amorphous SiO2 surface model (OH coverage = 4.1 nm⁻²), band of the Si-O stretch of OH bonded to Si (mixed with the Si-O stretch of O bonded to Hf and Si; motion of the slab's own bonds; 2 modes per cell) at the reacting site after the step O-H* + O-Hf(C5H5)(NMe2)2* → (O)2Hf(C5H5)(NMe2)* + HNMe2 (earlier: HfCp(NMe2)3 binds at O-H and loses NMe2 as HNMe2), slab model with a cell area of 1.5 nm²; r2SCAN+rVV10 (remark: such values missed their lab check in r2SCAN+rVV10; one small patch, and a learned potential made the glass; the product may have lower forms); lowest harmonic normal-mode frequency within the band: 965 cm⁻¹; highest harmonic frequency in the band: 987 cm⁻¹
Si(100)-(2×1) with coadsorbed OH and H (one pair per dimer, all OH along one edge of the dimer row), band of the Si-O stretch of OH bonded to Si (2 modes per cell) at the reacting site before the step O-H* + Hf(NEtMe)4 → O-Hf(NEtMe)3* + HNEtMe, slab model with a cell area of 1.2 nm²; r2SCAN+rVV10; lowest harmonic normal-mode frequency within the band: 802 cm⁻¹; highest harmonic frequency in the band: 817 cm⁻¹